Computed values

Q: What does vdW-DF-cx give for monoclinic Ba6 Ca1 Mg4 Sr5 (C2/m) (remark: doubtful: it includes the strain energy of another functional's geometry)?
A: The energy of mixing ΔE_mix (reference states: Ba3Sr3Mg2 and Ba3Ca3Mg2, both in space group Immm) is 0.088 meV atom⁻¹.